Calculated properties

When I<sub>2</sub>OV (space group Immm) is calculated with r2SCAN+U+rVV10, the mean atoms-in-molecules (AIM) basin volume for V is 9.5 Å³, the mean atoms-in-molecules (AIM) basin volume for O is 14.0 Å³ and the mean atoms-in-molecules (AIM) basin volume for I is 38.8 Å³.
We ran r2SCAN+rVV10 on B<sub>2</sub>Br<sub>8</sub>Sr (space group C2/c) and found that its mean atoms-in-molecules (AIM) basin volume for Sr is 19.2 Å³, its mean atoms-in-molecules (AIM) basin volume for B is 4.5 Å³ and its mean atoms-in-molecules (AIM) basin volume for Br is 36.9 Å³.
We ran DFT-r2SCAN on IrMgRh<sub>2</sub> (space group Imm2) and found that its mean atoms-in-molecules (AIM) basin volume for Mg is 4.9 Å³, its mean atoms-in-molecules (AIM) basin volume for Rh is 16.4 Å³ and its mean atoms-in-molecules (AIM) basin volume for Ir is 19.2 Å³.
When BaZnF4 (space group I41/a) is calculated with DFT-r2SCAN, the mean atoms-in-molecules (AIM) basin volume for Ba is 23.7 Å³, the mean atoms-in-molecules (AIM) basin volume for Zn is 10.8 Å³ and the mean atoms-in-molecules (AIM) basin volume for F is 16.3 Å³.
We ran r2SCAN+rVV10 on C<sub>7</sub>H<sub>7</sub>BrN<sub>2</sub>S (space group P-1) and found that its mean atoms-in-molecules (AIM) basin volume for C is 10.1 Å³, its mean atoms-in-molecules (AIM) basin volume for H is 5.1 Å³, its mean atoms-in-molecules (AIM) basin volume for N is 14.9 Å³, its mean atoms-in-molecules (AIM) basin volume for S is 32.5 Å³ and its mean atoms-in-molecules (AIM) basin volume for Br is 36.9 Å³.
When GdCuAl3 (space group I4mm) is calculated with DFT-r2SCAN, the mean atoms-in-molecules (AIM) basin volume for Gd is 18.7 Å³, the mean atoms-in-molecules (AIM) basin volume for Cu is 26.2 Å³ and the mean atoms-in-molecules (AIM) basin volume for Al is 15.5 Å³.
We ran r2SCAN+U on Pu7AsBr12 (space group R-3) and found that its mean atoms-in-molecules (AIM) basin volume for Pu is 24.4 Å³, its mean atoms-in-molecules (AIM) basin volume for As is 33.5 Å³ and its mean atoms-in-molecules (AIM) basin volume for Br is 41.4 Å³.
We ran DFT-r2SCAN on Y3Fe2Si3 (space group Cmcm) and found that its mean atoms-in-molecules (AIM) basin volume for Y is 16.0 Å³, its mean atoms-in-molecules (AIM) basin volume for Fe is 16.5 Å³ and its mean atoms-in-molecules (AIM) basin volume for Si is 23.4 Å³.
When KLiFe2P2 (space group P4mm) is calculated with DFT-r2SCAN, the mean atoms-in-molecules (AIM) basin volume for K is 23.0 Å³, the mean atoms-in-molecules (AIM) basin volume for Li is 4.4 Å³, the mean atoms-in-molecules (AIM) basin volume for Fe is 12.2 Å³ and the mean atoms-in-molecules (AIM) basin volume for P is 31.2 Å³.
We ran DFT-r2SCAN on AuRh<sub>4</sub>Ti<sub>5</sub> (space group Pmmm) and found that its mean atoms-in-molecules (AIM) basin volume for Ti is 9.9 Å³, its mean atoms-in-molecules (AIM) basin volume for Rh is 19.9 Å³ and its mean atoms-in-molecules (AIM) basin volume for Au is 22.6 Å³.
When Cr<sub>3</sub>O<sub>8</sub>Te (space group P6<sub>3</sub>mc) is calculated with r2SCAN+U, the mean atoms-in-molecules (AIM) basin volume for Cr is 7.5 Å³, the mean atoms-in-molecules (AIM) basin volume for Te is 8.8 Å³ and the mean atoms-in-molecules (AIM) basin volume for O is 13.0 Å³.
When TlMnSbSe3 (space group P21/m) is calculated with r2SCAN+rVV10, the mean atoms-in-molecules (AIM) basin volume for Tl is 30.1 Å³, the mean atoms-in-molecules (AIM) basin volume for Mn is 13.9 Å³, the mean atoms-in-molecules (AIM) basin volume for Sb is 23.0 Å³ and the mean atoms-in-molecules (AIM) basin volume for Se is 33.0 Å³.
We ran r2SCAN+rVV10 on CuIn<sub>5</sub>Se<sub>8</sub> (space group P-42m) and found that its mean atoms-in-molecules (AIM) basin volume for Cu is 15.6 Å³, its mean atoms-in-molecules (AIM) basin volume for In is 21.1 Å³ and its mean atoms-in-molecules (AIM) basin volume for Se is 33.0 Å³.
When Se<sub>2</sub>Ta<sub>3</sub>Te<sub>4</sub> (space group P3m1) is calculated with r2SCAN+rVV10, the mean atoms-in-molecules (AIM) basin volume for Ta is 15.4 Å³, the mean atoms-in-molecules (AIM) basin volume for Te is 33.0 Å³ and the mean atoms-in-molecules (AIM) basin volume for Se is 30.1 Å³.
We ran DFT-r2SCAN on C<sub>6</sub>Cs<sub>2</sub>N<sub>6</sub>OsZn (space group Fm-3m) and found that its mean atoms-in-molecules (AIM) basin volume for Cs is 41.2 Å³, its mean atoms-in-molecules (AIM) basin volume for Zn is 8.7 Å³, its mean atoms-in-molecules (AIM) basin volume for Os is 14.0 Å³, its mean atoms-in-molecules (AIM) basin volume for C is 11.1 Å³ and its mean atoms-in-molecules (AIM) basin volume for N is 20.6 Å³.
When Na<sub>5</sub>S<sub>4</sub>Tl (space group P2<sub>1</sub>/m) is calculated with DFT-r2SCAN, the mean atoms-in-molecules (AIM) basin volume for Na is 10.0 Å³, the mean atoms-in-molecules (AIM) basin volume for Tl is 24.6 Å³ and the mean atoms-in-molecules (AIM) basin volume for S is 40.1 Å³.